First-principles data

| crystal | symmetry | system | functional | remark | result |
|---|---|---|---|---|---|
| Pt5Al3 | Pbam, No. 55 | r2SCAN structure, axes c < a < b | DFT-HSE06 | - | specific Sharvin conductance, (111) plane 0.351 ×10¹⁵ S/m² |
| bixbyite-type In2O3(111) prehydroxylated with 3.4 OH/nm² in bridge sites, after uptake of 0.6 HCl/nm² | - | 1.78 nm² cell | r²SCAN+rVV10 | a rebuilt layer, which a real surface needn't reach; from a provisional projection | initial-state average ICOHP of the back bonds to O left unbroken, for surface In that gains 1 added Cl neighbors -3.42 eV; mean ICOHP of the intact In–O back bonds after modification, for surface In bonded to 1 added Cl -3.52 eV |
| gas-phase reaction LaH3 + H2O → LaH2(OH) + H2 | - | - | CCSD(T)//PBE0-D3(BJ) | not checked against measurements; the reactants first form a complex; the barrier from the reactants' complex may be much higher | apparent enthalpy barrier of the single step at 298 K, relative to infinitely separated reactants -91.9 kJ mol⁻¹ |
| clean tungsten (110) surface | - | reaction MoCl5 → MoCl5* (between the inhibitors) at a full inhibitor layer of C6H6 (bound by C6H6 → C6H5* + ½ H2; 2.7 per nm²), 1.48 nm² cell | rev-vdW-DF2//r²SCAN+rVV10 | not checked against measurements; the adsorbed precursor is ionized, so this holds only at about one per cell; the inhibitors move aside, over an unknown barrier; the top may be a constrained point on the way into the layer | ETS − EIS, with the adsorbed state as initial state (IS) 1.31 eV |
| h-BN-like Al0.75Sc0.25N with 18.8% Ge and 6.25% compensating vacancies on the cation sublattice, constrained to be planar | - | stress-free, one quasi-random Al24Sc12Ge9N48 cell | DFT-PBEsol | not checked against measurements | energy referenced to the wurtzite polymorph 120.7 meV per formula unit |
| Zn(C2H5) on the (111) surface of iridium | - | - | rev-vdW-DF2 | - | net atoms-in-molecules (AIM) charge of the adsorbate 0.36 e; change in work function due to adsorption of one adsorbate per 1.03 nm² -0.38 eV; harmonic ν_max of the adsorbate 3010 1/cm |
| hydroxylated tetragonal SrTiO3(001), SrO-ended, with 3.3 OH that bridge two Sr and 3.3 lattice OH per nm² | - | etch step *Sr + *OH + HF(g) + NH3(g) → *Sr-F + H2O(g) + NH3(g) (HF turning OH into H2O, with NH3 as the proton's relay, with its F going to Sr), 1.21 nm² cell | r²SCAN+rVV10 | not checked against measurements; a barrierless path may exist; a higher saddle may lie on the way; the saddle covers only a later part of the step; the saddle covers only part of the step; the saddle may be that of another motion; the surface is metastable, as it has a lower form | activation energy of the reverse reaction, measured from the adsorbed products 0.50 eV |
| C2H2* → 2 CH* step on Rh(111) bearing an adlayer of 3.0 CHC/nm² | - | 1.01 nm² cell | harmonic transition-state theory on optB88-vdW//rev-vdW-DF2 | the same calculation in rev-vdW-DF2 missed its lab check on clean surfaces' barriers; any barrier to entering the layer is left out | decadic logarithm of the reactive sticking coefficient at 300 °C in the absence of blocking by the layer 0.0 |
| dissociation of adsorbed Si2Cl6 into 2 adsorbed SiCl3 on the Ni/Si-terminated NiSi(111) surface | - | - | r²SCAN+rVV10//rev-vdW-DF2 | not checked against measurements | ΔEr (each adsorbed species calculated separately) -1.95 eV |
| bare germanium (001) wafer surface, 2×1 reconstructed | - | reaction SiH2Cl2(g) → SiHCl2* + H* (dissociative adsorption; SiHCl2 goes to the P atom and H to the Ge atom) at the two atoms of one dimer (bare Ge and bare P), 2.56 nm² cell | r²SCAN+rVV10 | this method missed its lab check on barriers | surface reaction barrier from the adsorbed reactant, E_act 0.43 eV; relative energy of the transition state (zero = separated reactants) -0.07 eV; reverse reaction barrier 1.45 eV; overall energy barrier (largest rise from any state to a later one) 0.43 eV |
| hexagonal SiC (4H, P6₃mc) with 3.0×10²¹ Al atoms/cm³ occupying 6.25% of the Si positions | - | periodic array of neutral dopants, site beside 4 C (hexagonal), at the undoped r2SCAN lattice, site symmetry 3m, no spin-orbit coupling | DFT-r2SCAN | not checked against measurements; another form is close in energy, and other methods may prefer it | εv − εF for the undoped host with a jellium background at matched hole concentration 0.331 eV |
| BuSH adsorbed on bare CoSi2(111), ending in a Si-Co-Si trilayer | - | coverage 0.91 per nm², intact | r²SCAN+rVV10 | - | minimum S-Co distance between adsorbate S and surface Co 2.25 Å; largest Δd(S-C) on adsorption 0.033 Å; largest Δd(S-H) on adsorption 0.014 Å |
| gas-phase reaction of Co(CH2CHCH2)(CO)2 with H2 giving the oxidative-addition product CoH2(CH2CHCH2)(CO)2 | - | - | ωB97X-D3(BJ) | - | singlet TS entropy with respect to the isolated reactants (step 2 of 2, 298 K, 1 bar) -122.9 J/(mol K); zero-point part of the activation enthalpy with respect to the separated reactants in step 2 of the 2-step singlet mechanism 14.3 kJ mol⁻¹ |
| Ru(0001), with a quarter layer of O in hcp hollows (2×2) | - | Cl atom (bonded to Si, and to Ru of the surface) of intact adsorbed SiCl4, coverage 0.99 per nm² | r²SCAN+rVV10 | at best metastable, as a reacted form is lower | bond length d(Cl-Si) 2.07 Å; Cl–Ru(surf) bond length 2.61 Å; vertical distance above the highest heavy atom of the adsorbate-free surface 1.4 Å |
| amorphous Al2O3 on amorphous In3GaZn2O8 | - | Al atom (bonded to 5 O at 1.79 to 1.98 Å; 0.8 Å into the amorphous Al2O3 from the interface) in a stack | r²SCAN ΔSCF on HSE06 geometries | atoms' shifts narrowly missed their lab check; one small model of the interface; the frozen core made Al's shifts 12% off in test molecules | core-level shift (CLS) of Al 2p from its mean binding energy at interior sites of the amorphous Al2O3 0.29 eV |
| reaction of adsorbed SiN(CH3)2 with adsorbed H to give adsorbed HN(CH3)2 and adsorbed Si on the Si-terminated (112) surface of tetragonal MoSi2 | - | - | RPBE//rev-vdW-DF2 | the saddle is only one stage's, and another may be higher; DFT didn't follow the whole path | ETS − EIS, with the reactants adsorbed separately as the initial state 1.00 eV |
| BaCu2As2 | I4/mmm, No. 139 | r2SCAN structure | r²SCAN+SOC | - | specific Sharvin conductance, (001) plane 0.355 ×10¹⁵ S/m²; specific Sharvin conductance, (100) plane 0.545 ×10¹⁵ S/m²; specific Sharvin conductance, (110) plane 0.530 ×10¹⁵ S/m²; specific Sharvin conductance, (101) plane 0.528 ×10¹⁵ S/m²; specific Sharvin conductance, (111) plane 0.527 ×10¹⁵ S/m² |
| aqueous species TiOF2(OH)2²⁻ | - | distorted square pyramidal, singlet | ωB97M-V/SMD//B3LYP-D4 with no outer waters | - | HOMO energy -9.746 eV; LUMO energy level (E_LUMO, potentially a diffuse state) 0.932 eV; implicit solvation energy -920.0 kJ mol⁻¹; electric dipole moment with respect to the center of mass 3.16 D |
| gaseous ZnMeCl | - | - | PBE0-D3(BJ) | - | r(Zn-C) between the central atom and the ligand 1.910 Å; r(Zn-Cl) between the central atom and the ligand 2.090 Å; IAO atomic charge at the Zn centre 1.23 e; QTAIM charge on the central Zn 0.93 e |
| the Σ5 (430)/(100)[001] asymmetric tilt grain boundary in CsCl-type NiAl | - | - | PBEsol + Landauer transport | the same calculation in r2SCAN missed its lab check on pure metals' clean boundaries | area-specific resistance 0.914 fΩ m²; mean electron reflectivity seen from the (430) grain 49.1 %; mean electron reflectivity seen from the (100) grain 47.0 %; Landauer conductance per unit cross-sectional area 0.5257 ×10¹⁵ S/m² |
| clean a-Al2O3 surface | - | reaction HfCl4 → HfCl3* + Cl*, 1.11 nm² cell | rev-vdW-DF2//r²SCAN+rVV10 | r2SCAN+rVV10 missed its lab check on barriers; one patch of a glass that a learned potential made | ETS − EIS, with the adsorbed state as initial state (IS) 0.45 eV; ΔETS (vs. separated reactants) -2.27 eV |
| WSi2 | I4/mmm, No. 139 | substrate-free layer, 2.97 nm thick, parallel to the (101) plane, 30 atomic layers, both faces Si-terminated and cut 0.99 Å above the next W layer | RPBE on rescaled r²SCAN geometries | not checked against measurements | per-atom excess energy E_exc vs. bulk (0 K) 0.112 eV atom⁻¹; energy relative to bulk, normalised to the nominal surface area (T = 0 K) 1.95 J/m² |
| amorphous Ga-Zn oxide (Ga:Zn = 1:5) | - | O atom (bonded to 1 Ga and 2 Zn; 3.53 Å from the defect) at an O vacancy (charge +2; the missing O was bonded to 1 Ga and 3 Zn; nearest metals Zn at 2.1 Å, Zn at 2.2 Å, Zn at 2.3 Å, Ga at 2.4 Å and Zn at 3.5 Å) | LAK on r²SCAN geometries | such values missed their lab check; a learned potential made the glass; includes a lasting rearrangement of the glass | oxygen-17 quadrupolar coupling C_Q 4.05 MHz |
| adatom of Se on the Se face on free-standing monolayer WSSe (Janus 2H) | - | - | DFT-HSE06 | such sites, shapes and spins missed their lab check | overall spin moment when the charge is 0 0.0 μB; overall spin moment when the charge is -1 1 μB |
| interstitial Ir in a-SiCN:H with 39 at.% H | - | charge -1, mean over cells' lowest sites | DFT-r2SCAN | the glass is a bond-switching model | Bader partial charge of iridium -0.85 e; total spin magnetic moment 0 μB |
| F adsorbed on clean Mo(100), coverage 20.2 nm⁻² | - | 0.79 nm² cell | r²SCAN+rVV10 | a rebuilt layer, which a real surface needn't reach; r2SCAN+rVV10's magnetism here may be an artefact; this method missed its lab check on level shifts | φ 6.43 eV; work-function difference, modified minus unmodified surface 2.28 eV |
| single In atom on freestanding graphene with a H-terminated four-atom hole (one C and its three neighbours), one H on each of 6 rim atoms | - | - | r²SCAN+rVV10 | not checked against measurements | permeation barrier across the sheet, referenced to the landing site 2.38 eV |
| amorphous SiO2 with 4.1 OH per 100 Å² of surface | - | reaction O-H* + AlMe3 → O-AlMe2* + CH4 (AlMe3 = trimethylaluminium) at a full inhibitor layer of acetic acid (bound by AcOH + OH* → C2H3O2* + H2O; 3.4 per nm²), less one molecule per cell,, 1.45 nm² cell | r²SCAN+rVV10 | one patch of a glass that a learned potential made; the slab has a lower form | reacting H–C bond distance at the saddle point 1.58 Å; reacting Al–O bond distance at the saddle point 1.92 Å; reacting O–H bond distance at the saddle point 1.12 Å; reacting Al–C bond distance at the saddle point 2.09 Å |
| single F-for-O substitution in a low-density model of amorphous InGaZnO4 at 5.53 g/cm³ | - | at an O site originally bonded to Zn at 1.82 Å, Ga at 1.90 Å, In at 2.21 Å, In at 2.49 Å, Fermi level at the conduction band minimum, against ½F2 and ½O2 | DFT-r2SCAN | a learned potential made the glass; not checked against measurements; one site in one model | charged-state formation energy (q = +1) -0.23 eV |
| wurtzite-structure GaN with 4.17% of its cation sites occupied by Lu | - | stress-free, one quasi-random Ga46Lu2N48 cell | DFT-PBEsol | not checked against measurements | a-axis lattice parameter 3.203 Å; c-axis lattice constant 5.204 Å |
| gas-phase dissociative ionization e⁻ + SiH2(NEt2) → SiH(NEt2) + H⁺ + 2 e⁻ | - | - | ωB97M-V//ωB97X-D3(BJ) | not checked against measurements | thermodynamic energy threshold E_thr at 0 K 15.48 eV |
| the gas-phase reaction RuCp2 + SiH(NH2)3 → RuHCp + Si(NH2)3(cyclo[CHCHCHCHCH]) | - | second reactant: a molecular model of a hydride on nitride; surface modeled: silicon nitride | ωB97X-D3(BJ) | - | Ru–H internuclear separation for the new bond in the first-listed product 1.66 Å; Ru–H Mayer bond order in the first product (new bond) 0.91; Hirshfeld charge of Ru in the first product 0.30 e; Si-C bond length in the second product (bond formed by the reaction) 1.91 Å; Mayer bond order (MBO) of the newly formed Si–C bond in the second product 0.92; Hirshfeld charge at the Si center of the second product 0.45 e |